Relaxed structures from a DFT study of these cases:
- the reaction Hf* + F* + H2(g) → HfH* + HF(g) at a top Hf atom (originally bonded to 6 F; already out on the surface, 6.3 Å from its lattice site) on fluorinated monoclinic HfO2(-111), with 18.3 F per nm²
- the reaction HfH* + 3 F* → Hf vacancy + HfHF3(g) at a top Hf atom (originally bonded to 6 F; already out on the surface, 6.3 Å from its lattice site) on fluorinated monoclinic HfO2(-111), with 18.3 F per nm²
- the reaction Hf* + 4 F* → Hf vacancy + HfF4(g) at a top Hf atom (originally bonded to 6 F; already out on the surface, 6.3 Å from its lattice site) on fluorinated monoclinic HfO2(-111), with 18.3 F per nm²
- the reaction Hf* + 4 F* + H2(g) → Hf vacancy + HfHF3(g) + HF(g) at a top Hf atom (originally bonded to 6 F; already out on the surface, 6.3 Å from its lattice site) on fluorinated monoclinic HfO2(-111), with 18.3 F per nm²
- the reaction Hf* + F* + SiH4(g) → HfH* + SiH3F(g) at a top Hf atom (originally bonded to 6 F; already out on the surface, 6.3 Å from its lattice site) on fluorinated monoclinic HfO2(-111), with 18.3 F per nm²
- the reaction Hf* + 4 F* + SiH4(g) → Hf vacancy + HfHF3(g) + SiH3F(g) at a top Hf atom (originally bonded to 6 F; already out on the surface, 6.3 Å from its lattice site) on fluorinated monoclinic HfO2(-111), with 18.3 F per nm²
- a top Hf atom (originally bonded to 6 F; already out on the surface, 6.3 Å from its lattice site) carrying 1 H (the surface has 1 F fewer) on fluorinated monoclinic HfO2(-111), with 18.3 F per nm²

They can include metastable forms and reference structures, such as a clean host or a free molecule. Learned potentials proposed many of the starting structures, and made any amorphous part.

A slab (F47HHf36O48), relaxed in r2SCAN+rVV10 with the first 48 atoms held:
132
Lattice="11.8704 0 0 -4.9449 11.0328 0 0 0 30" pbc="T T F"
F 9.338 1.95 6.002
F 3.736 5.632 6
F -1.868 9.308 6
F 6.496 1.331 6.55
F 0.893 5.012 6.549
F 7.156 8.689 6.55
F 2.478 2.904 6.79
F 8.741 6.584 6.793
F 3.136 10.257 6.793
F -0.059 2.375 6.91
F 6.208 6.051 6.912
F 0.603 9.726 6.913
F 7.902 3.656 7.112
F 2.297 7.333 7.113
F -3.308 11.009 7.113
F 10.588 0.273 7.436
F 4.982 3.952 7.436
F -0.624 7.63 7.437
O 4.238 0.622 7.831
Hf 9.644 2.478 7.787
O -1.368 4.301 7.831
Hf 4.039 6.155 7.787
O 4.898 7.978 7.832
Hf -1.566 9.832 7.787
Hf 6.326 0.195 8.047
Hf 0.721 3.875 8.045
Hf 6.986 7.552 8.046
Hf 3.796 2.488 8.232
Hf -1.809 6.166 8.234
Hf 4.457 9.844 8.233
F 8.348 0.873 8.5
F 2.743 4.551 8.499
F -2.862 8.229 8.502
Hf 0.484 0.349 8.714
Hf 6.749 4.027 8.713
Hf 1.143 7.705 8.713
F 1.806 2.053 8.871
O 5.873 2.157 8.941
F 8.072 5.729 8.873
O 0.267 5.835 8.941
F 2.467 9.407 8.875
O 6.533 9.512 8.942
O -0.677 2.062 9.205
O 5.588 5.74 9.205
O -0.017 9.419 9.206
O 8.494 3.226 9.455
O 2.889 6.904 9.455
O -2.716 10.583 9.456
O 3.798 2.892 10.179
O -1.805 6.577 10.18
O 4.484 10.312 10.161
O 6.606 0.194 10.495
O 1.009 3.869 10.498
O 7.262 7.548 10.512
O 0.22 0.269 10.799
O 6.478 3.943 10.79
O 0.876 7.607 10.821
Hf 5.518 1.971 11.089
Hf -0.116 5.668 11.123
Hf 6.141 9.338 11.113
Hf -0.275 2.304 11.242
O 4.849 7.773 11.215
O 4.216 0.421 11.27
O -1.384 4.087 11.255
Hf 5.964 6.001 11.302
Hf 0.372 9.668 11.305
Hf 8.523 3.482 11.457
Hf 2.924 7.151 11.508
O -1.587 9.043 11.522
Hf -2.676 10.838 11.508
O 9.687 1.716 11.605
O 4.015 5.356 11.563
Hf 8.375 0.133 11.744
Hf -2.848 7.478 11.748
Hf 2.747 3.776 11.761
O 8.008 5.508 12.022
O 2.442 9.213 11.988
O 1.706 1.843 12.096
O 7.31 1.943 12.262
O -3.963 9.283 12.319
O 1.614 5.572 12.368
O 4.47 2.857 12.627
O 5.071 10.173 12.63
O -1.148 6.55 12.671
F -0.217 2.726 13.366
O 5.975 6.383 13.353
O 0.403 9.848 13.352
O 2.72 0.004 13.582
F 9.17 3.924 13.558
O 3.242 7.353 13.601
O 2.414 3.623 13.887
O -3.238 7.355 13.881
O 3.035 11.022 13.882
O 6.6 3.737 14.04
O 0.158 0.15 14.097
Hf 7.591 5.477 14.103
Hf 2.168 9.123 14.077
Hf 1.54 1.625 14.227
F 5.58 1.182 14.299
F 0.798 7.362 14.252
F -0.177 4.968 14.541
F 6.171 8.717 14.493
Hf 4.639 3.361 14.552
Hf 2.055 5.572 14.625
Hf -3.629 9.418 14.581
Hf 5.159 10.799 14.628
Hf -1.258 7.015 14.685
O 9.627 1.709 14.787
Hf 7.528 1.931 14.838
O 4.101 5.211 14.976
O -1.596 8.931 14.991
Hf -0.683 10.701 15.079
Hf 4.826 7.127 15.156
F 3.409 1.835 15.298
F 3.923 9.167 15.294
Hf -1.457 3.454 15.386
F 9.378 5.461 15.421
F 0.33 2.404 15.716
F 1.096 9.654 15.704
H 8.428 3.396 15.779
F 6.624 6.077 15.753
F -2.956 11.03 15.819
F 2.726 7.08 15.907
F 5.808 2.771 16.1
F 7.946 8.559 16.246
F 1.658 4.694 16.257
F 7.549 0.862 16.391
F -0.462 6.745 16.402
F 5.811 10.613 16.406
F 4.431 0.095 16.903
F 5.044 7.522 16.975
F -1.452 3.617 17.234
